compound & symmetry & case & method & result \\
\hline
trigonal W$_2$C (tungsten hemicarbide) & P-31m, No. 162 & chromium diffusing by the vacancy mechanism, on the W sublattice, in a pair with one W vacancy & PBEsol on r²SCAN geometries & Cr magnetic moment at the saddle point 0 μ_B \\
V2N & P-31m & Cr migration by the vacancy mechanism, on V's site, paired with a vacancy of V & optB86b-vdW on r²SCAN geometries & Cr magnetic moment in the lowest-energy configuration 0 μ_B \\
hexagonal Os (osmium) & P6$_3$/mmc, No. 194 & chromium diffusing by the vacancy mechanism, on the Os sublattice, in a pair with one Os vacancy & optB86b-vdW on r²SCAN geometries & Cr magnetic moment in the lowest-energy configuration 0 μ_B \\